- fluorite-type silica: PBE+D3 energy relative to the C2/c structure 1144 meV/atom